When Mn2Pd (I4/mmm) is calculated with PBE, the magnetization M is 0.00 μB/atom.